Computed values

When an O atom (neighbours Ga at 1.80 Å (which has 4 O), Ga at 1.81 Å (4 O), Zn at 1.94 Å (4 O); 2.79 Å from the defect) at an O vacancy (charge +2; the missing O was bonded to 2 Ga and 1 Zn; nearest metals Zn at 2.2 Å, Ga at 2.7 Å, Ga at 3.3 Å, Ga at 3.5 Å and Zn at 3.5 Å) in amorphous Ga-Zn oxide (Ga:Zn = 2:1) (1 eV broadening, energy scale calibrated to ZnO's measured peak) is calculated with r²SCAN with a full core hole (remark: such values missed their lab check; a learned potential made the glass), the O K-edge absorption onset at a cross section of 0.25 Mb is 532.78 eV, the centroid energy of the O K-edge absorption spectrum between 528 and 548 eV is 538.94 eV, the energy of the 1st of 3 peaks in the oxygen K-edge X-ray absorption spectrum is 536.7 eV, the position of the 2nd of 3 oxygen K-edge absorption peaks is 537.9 eV and the O K-edge XANES peak position (peak 3 of 3) is 542.6 eV. When an O atom (neighbours In at 2.04 Å (which has 5 O), In at 2.12 Å (6 O), In at 2.23 Å (6 O), Zn at 2.25 Å (5 O); 3.05 Å from the defect) at an O vacancy (charge +2; the missing O was bonded to 2 In, 1 Ga and 1 Zn; nearest metals In at 2.3 Å, Zn at 2.5 Å, Ga at 2.8 Å, In at 2.8 Å and Ga at 3.0 Å) in amorphous In-Ga-Zn oxide (In:Ga:Zn = 1:1:2) (1 eV broadening, energy scale calibrated to ZnO's measured peak) is calculated with r²SCAN with a full core hole (remark: such values missed their lab check; a learned potential made the glass), the O K-edge absorption onset at a cross section of 0.25 Mb is 531.12 eV, the centroid energy of the O K-edge absorption spectrum between 528 and 548 eV is 538.23 eV, the energy of the 1st of 2 peaks in the oxygen K-edge X-ray absorption spectrum is 534.1 eV and the position of the 2nd of 2 oxygen K-edge absorption peaks is 537.9 eV. We ran r²SCAN with half a core hole on an O atom (neighbours Zn at 1.99 Å (which has 4 O), In at 2.10 Å (5 O), In at 2.15 Å (5 O)) in a-InZnO (In:Zn = 2:1) (melt-quench model no. 1, without defects, 1 eV smearing, energy calibration from the experimental ZnO peak position) (remark: such values missed their lab check; a learned potential made the glass) and found that its O K-edge absorption onset at a cross section of 0.25 Mb is 530.71 eV, its centroid energy of the O K-edge absorption spectrum between 528 and 548 eV is 538.30 eV, its energy of the 1st of 4 peaks in the oxygen K-edge X-ray absorption spectrum is 533.2 eV, its position of the 2nd of 4 oxygen K-edge absorption peaks is 535.7 eV, its O K-edge XANES peak position (peak 3 of 4) is 539.3 eV and its X-ray absorption peak energy E$_{p}$ (O K edge, 4th of 4 peaks) is 546.3 eV. When an O atom (neighbours Zn at 1.98 Å (which has 4 O), In at 2.19 Å (5 O), In at 2.30 Å (4 O), In at 2.34 Å (6 O); 3.65 Å from the defect) at an O vacancy (charge 0; the missing O was bonded to 2 In and 2 Zn; nearest metals Zn at 1.5 Å, In at 1.9 Å, In at 2.0 Å, Zn at 2.9 Å and Zn at 3.5 Å) in non-crystalline In–Ga–Zn oxide with [In]:[Ga]:[Zn] = 5:1:3 (broadened by 1 eV, energy scale aligned to the experimental peak of ZnO) is calculated with r²SCAN with a full core hole (remark: such values missed their lab check; a learned potential made the glass; the structure isn't a minimum in HSE06), the O K-edge absorption onset at a cross section of 0.25 Mb is 531.16 eV, the centroid energy of the O K-edge absorption spectrum between 528 and 548 eV is 538.00 eV, the energy of the 1st of 3 peaks in the oxygen K-edge X-ray absorption spectrum is 532.6 eV, the position of the 2nd of 3 oxygen K-edge absorption peaks is 536.7 eV and the O K-edge XANES peak position (peak 3 of 3) is 543.5 eV. We ran r²SCAN with a full core hole on an O atom (of a hydroxyl; neighbours In at 2.12 Å (which has 5 O), In at 2.14 Å (5 O), In at 2.63 Å (6 O); H at 0.991 Å; 0.99 Å from the defect) at interstitial H (charge +1; as a hydroxyl; nearest metals Ga at 2.6 Å, In at 2.7 Å, In at 2.8 Å, In at 2.9 Å and Zn at 3.3 Å) in non-crystalline In–Ga–Zn oxide with [In]:[Ga]:[Zn] = 5:1:6 (broadened by 1 eV, energy scale aligned to the experimental peak of ZnO) (remark: such values missed their lab check; a learned potential made the glass) and found that its O K-edge absorption onset at a cross section of 0.25 Mb is 533.28 eV, its centroid energy of the O K-edge absorption spectrum between 528 and 548 eV is 539.27 eV, its energy of the 1st of 3 peaks in the oxygen K-edge X-ray absorption spectrum is 534.3 eV, its position of the 2nd of 3 oxygen K-edge absorption peaks is 538.3 eV and its O K-edge XANES peak position (peak 3 of 3) is 545.2 eV. When an O atom (neighbours Ga at 1.90 Å (which has 4 O), Ga at 1.90 Å (5 O), Ga at 2.12 Å (5 O), Zn at 2.14 Å (4 O); 3.09 Å from the defect) at an O vacancy (charge +2; the missing O was bonded to 3 Ga and 1 Zn; nearest metals Ga at 2.1 Å, Ga at 2.3 Å, Ga at 2.8 Å, Zn at 2.9 Å and Ga at 3.1 Å) in a-GaZnO (Ga:Zn = 5:1) (broadened by 1 eV, energy scale aligned to the experimental peak of ZnO) is calculated with r²SCAN with a full core hole (remark: such values missed their lab check; a learned potential made the glass; includes a lasting rearrangement of the glass), the O K-edge absorption onset at a cross section of 0.25 Mb is 532.88 eV, the centroid energy of the O K-edge absorption spectrum between 528 and 548 eV is 538.67 eV, the energy of the 1st of 2 peaks in the oxygen K-edge X-ray absorption spectrum is 534.3 eV and the position of the 2nd of 2 oxygen K-edge absorption peaks is 537.4 eV. When an O atom (neighbours Ga at 1.85 Å (which has 4 O), Ga at 1.92 Å (4 O), Ga at 1.94 Å (5 O)) in a-InGaO (In:Ga = 1:2) (melt-quench model no. 6, without defects, 1 eV smearing, energy calibration from the experimental ZnO peak position) is calculated with LAK with a full core hole on r²SCAN geometries (remark: such values missed their lab check; a learned potential made the glass), the O K-edge absorption onset at a cross section of 0.25 Mb is 532.66 eV, the centroid energy of the O K-edge absorption spectrum between 528 and 548 eV is 539.00 eV, the energy of the 1st of 4 peaks in the oxygen K-edge X-ray absorption spectrum is 534.2 eV, the position of the 2nd of 4 oxygen K-edge absorption peaks is 537.9 eV, the O K-edge XANES peak position (peak 3 of 4) is 542.0 eV and the X-ray absorption peak energy E$_{p}$ (O K edge, 4th of 4 peaks) is 544.0 eV. We ran r²SCAN with a full core hole on an O atom (neighbours Zn at 1.91 Å (which has 3 O), In at 2.10 Å (5 O), In at 2.10 Å (4 O); 2.87 Å from the defect) at an O vacancy (charge 0; the missing O was bonded to 2 In, 1 Ga and 1 Zn; nearest metals Zn at 1.8 Å, Ga at 1.9 Å, In at 2.6 Å, In at 2.6 Å and Ga at 3.3 Å) in low-density amorphous InGaZnO$_{4}$ (4.75 g/cm³) (broadened by 1 eV, energy scale aligned to the experimental peak of ZnO) (remark: such values missed their lab check; a learned potential made the glass) and found that its O K-edge absorption onset at a cross section of 0.25 Mb is 531.40 eV, its centroid energy of the O K-edge absorption spectrum between 528 and 548 eV is 538.47 eV, its energy of the 1st of 4 peaks in the oxygen K-edge X-ray absorption spectrum is 532.7 eV, its position of the 2nd of 4 oxygen K-edge absorption peaks is 536.5 eV, its O K-edge XANES peak position (peak 3 of 4) is 539.7 eV and its X-ray absorption peak energy E$_{p}$ (O K edge, 4th of 4 peaks) is 544.5 eV. When an O atom (neighbours Zn at 1.96 Å (which has 4 O), Zn at 1.97 Å (4 O), Ga at 2.01 Å (5 O), In at 2.13 Å (5 O)) in non-crystalline In–Ga–Zn oxide with [In]:[Ga]:[Zn] = 1:3:6 (melt-quench model no. 5, without defects, 1 eV smearing, energy calibration from the experimental ZnO peak position) is calculated with LAK with a full core hole on r²SCAN geometries (remark: such values missed their lab check; a learned potential made the glass), the O K-edge absorption onset at a cross section of 0.25 Mb is 532.09 eV, the centroid energy of the O K-edge absorption spectrum between 528 and 548 eV is 538.87 eV, the energy of the 1st of 5 peaks in the oxygen K-edge X-ray absorption spectrum is 534.0 eV, the position of the 2nd of 5 oxygen K-edge absorption peaks is 538.2 eV, the O K-edge XANES peak position (peak 3 of 5) is 539.8 eV and the X-ray absorption peak energy E$_{p}$ (O K edge, 4th of 5 peaks) is 542.1 eV. When an O atom (neighbours Ga at 1.85 Å (which has 4 O), In at 2.10 Å (5 O), In at 2.19 Å (5 O), In at 2.64 Å (6 O)) in a-InGaO (In:Ga = 3:1) (melt-quench model no. 6, without defects, 1 eV smearing, energy calibration from the experimental ZnO peak position) is calculated with r²SCAN with a full core hole (remark: such values missed their lab check; a learned potential made the glass), the O K-edge absorption onset at a cross section of 0.25 Mb is 532.00 eV, the centroid energy of the O K-edge absorption spectrum between 528 and 548 eV is 538.25 eV, the energy of the 1st of 3 peaks in the oxygen K-edge X-ray absorption spectrum is 534.4 eV, the position of the 2nd of 3 oxygen K-edge absorption peaks is 538.3 eV and the O K-edge XANES peak position (peak 3 of 3) is 542.3 eV. We ran r²SCAN with half a core hole on an O atom (neighbours Ga at 1.84 Å (which has 4 O), Ga at 1.84 Å (4 O), Zn at 1.99 Å (4 O)) in non-crystalline In–Ga–Zn oxide with [In]:[Ga]:[Zn] = 1:3:2 (melt-quench model no. 8, without defects, 1 eV smearing, energy calibration from the experimental ZnO peak position) (remark: such values missed their lab check; a learned potential made the glass) and found that its O K-edge absorption onset at a cross section of 0.25 Mb is 532.64 eV, its centroid energy of the O K-edge absorption spectrum between 528 and 548 eV is 539.28 eV, its energy of the 1st of 3 peaks in the oxygen K-edge X-ray absorption spectrum is 535.1 eV, its position of the 2nd of 3 oxygen K-edge absorption peaks is 539.4 eV and its O K-edge XANES peak position (peak 3 of 3) is 544.2 eV. We ran LAK with a full core hole on r²SCAN geometries on an O atom (of a hydroxyl; neighbours In at 2.08 Å (which has 6 O), In at 2.29 Å (6 O), In at 2.51 Å (7 O); H at 0.982 Å; 0.98 Å from the defect) at interstitial H (charge +1; as a hydroxyl; nearest metals Zn at 2.5 Å, In at 2.5 Å, Ga at 2.7 Å, In at 2.7 Å and In at 2.9 Å) in non-crystalline In–Ga–Zn oxide with [In]:[Ga]:[Zn] = 2:1:1 (broadened by 1 eV, energy scale aligned to the experimental peak of ZnO) (remark: such values missed their lab check; a learned potential made the glass; includes a lasting rearrangement of the glass) and found that its O K-edge absorption onset at a cross section of 0.25 Mb is 533.34 eV, its centroid energy of the O K-edge absorption spectrum between 528 and 548 eV is 539.43 eV, its energy of the 1st of 2 peaks in the oxygen K-edge X-ray absorption spectrum is 535.1 eV and its position of the 2nd of 2 oxygen K-edge absorption peaks is 537.7 eV. When an O atom (neighbours Ga at 1.96 Å (which has 4 O), Zn at 2.01 Å (4 O), Zn at 2.09 Å (4 O), In at 2.14 Å (5 O)) in non-crystalline In–Ga–Zn oxide with [In]:[Ga]:[Zn] = 2:2:1 (melt-quench model no. 5, without defects, 1 eV smearing, energy calibration from the experimental ZnO peak position) is calculated with r²SCAN with a full core hole (remark: such values missed their lab check; a learned potential made the glass), the O K-edge absorption onset at a cross section of 0.25 Mb is 532.51 eV, the centroid energy of the O K-edge absorption spectrum between 528 and 548 eV is 538.19 eV, the energy of the 1st of 3 peaks in the oxygen K-edge X-ray absorption spectrum is 534.6 eV, the position of the 2nd of 3 oxygen K-edge absorption peaks is 537.7 eV and the O K-edge XANES peak position (peak 3 of 3) is 543.9 eV. When a random O atom in amorphous In-Zn oxide (In:Zn = 1:5) (defect-free) is calculated with LAK with a full core hole on r²SCAN geometries (remark: such values missed their lab check; a learned potential made the glass), the 48-site average of the O K-shell photoabsorption threshold E$_{th}$ (0.25 Mb crossing, 1 eV smearing, calibrated to the experimental ZnO peak position) is 531.77 eV, the onset energy E$_{onset}$ of the O K absorption edge at 0.25 Mb (smallest of 48 site values, 1 eV broadening, calibrated against the measured ZnO peak) is 531.12 eV, the onset energy E$_{onset}$ of the O K absorption edge at 0.25 Mb (largest of 48 site values, 1 eV broadening, calibrated against the measured ZnO peak) is 532.44 eV, the 1σ scatter of the O K-edge XAS onset over 48 sites is 0.32 eV, the average O K-edge NEXAFS onset energy (6 sites each bonded to 2 In and 2 Zn, 0.25 Mb cross-section criterion, 1 eV broadening, aligned using the experimental ZnO peak) is 531.63 eV and the average O K-edge NEXAFS onset energy (4 sites each bonded to 1 In and 2 Zn, 0.25 Mb cross-section criterion, 1 eV broadening, aligned using the experimental ZnO peak) is 531.31 eV. When the O atom (of those within 4 Å) whose 1s level changes most at an O vacancy (charge 0) in amorphous Ga-Zn oxide (Ga:Zn = 1:2) is calculated with r²SCAN with half a core hole (remark: such values missed their lab check; a learned potential made the glass; some sites include a lasting rearrangement of the glass), the average O K-edge NEXAFS onset energy (5 sites each bonded to 1 Ga and 3 Zn, 0.25 Mb cross-section criterion, 1 eV broadening, aligned using the experimental ZnO peak) is 531.53 eV, the 8-site average of the K-shell photoabsorption threshold E$_{th}$ of O in 4-fold Zn coordination (0.25 Mb crossing, 1 eV smearing, calibrated to the experimental ZnO peak position) is 531.66 eV, the centroid of the O K-edge X-ray absorption spectrum between 528 and 548 eV, broadened by 1 eV, aligned to the experimental peak of ZnO and averaged over 28 sites is 538.93 eV, the centroid energy E$_{c}$ of the O K-edge X-ray absorption spectrum (integration window 528–548 eV, 1 eV broadening, measured ZnO peak as energy calibrant, smallest value for 28 sites) is 538.36 eV, the center of gravity of the O K-edge absorption spectrum between 528 and 548 eV (broadened by 1 eV, calibrated against the measured peak of ZnO, highest of 28 sites) is 539.41 eV and the O K-edge centroid scatter (1σ, 28 sites) is 0.21 eV. We ran r²SCAN with a full core hole on an O atom (neighbours Ga at 1.93 Å (which has 4 O), Zn at 1.98 Å (4 O), In at 2.27 Å (5 O), In at 2.31 Å (6 O); 2.77 Å from the defect) at an O vacancy (charge +2; the missing O was bonded to 2 In, 1 Ga and 1 Zn; nearest metals In at 1.9 Å, Ga at 2.0 Å, In at 2.6 Å, In at 2.9 Å and Zn at 3.2 Å) in non-crystalline In–Ga–Zn oxide with [In]:[Ga]:[Zn] = 3:1:2 (broadened by 1 eV, energy scale aligned to the experimental peak of ZnO) (remark: such values missed their lab check; a learned potential made the glass; includes a lasting rearrangement of the glass) and found that its O K-edge absorption onset at a cross section of 0.25 Mb is 532.12 eV, its centroid energy of the O K-edge absorption spectrum between 528 and 548 eV is 538.21 eV and its O K-edge XAS peak position (only peak) is 533.5 eV.